Simulation summary

## ferroelectric orthorhombic hafnium(IV) oxide, Mg substituting for Hf, total magnetic moment 1 μB for q = +1 and 0 μB for q = 0, metastable configuration at q = 0
r²SCAN results
remark: the same atoms are lower as another defect; such values missed their lab check
ħΩ (charge +1, +1/0 configuration coordinate): 28 meV
Franck–Condon relaxation energy in charge state 0 after a vertical transition from charge state +1: 1.18 eV
electron–phonon coupling strength (Huang–Rhys factor) in charge state 0, from the geometry of charge state +1: 28
ħΩ (charge 0, +1/0 configuration coordinate): 37 meV
emission linewidth at 0 K for electron capture by the +1 charge state: 0.57 eV

## β-gallium sesquioxide in #12, Hf substituting for Ga neighboring a Ga-site vacancy, on Ga bonded to 4 O at 1.84 Å on average and Ga bonded to 4 O at 1.84 Å on average, magnetization 1 μB per cell at charge -1 and 0 μB per cell at charge -2, not the lowest-energy form at charge -1
r²SCAN results
remark: it has rearranged away from the named sites; one charge is never the lowest (negative U); such values missed their lab check
ħΩ (charge -1, -1/-2 configuration coordinate): 28 meV
Franck–Condon relaxation energy in charge state -2 after a vertical transition from charge state -1: 1.11 eV
electron–phonon coupling strength (Huang–Rhys factor) in charge state -2, from the geometry of charge state -1: 26
ħΩ (charge -2, -1/-2 configuration coordinate): 36 meV
emission linewidth at 0 K for electron capture by the -1 charge state: 0.56 eV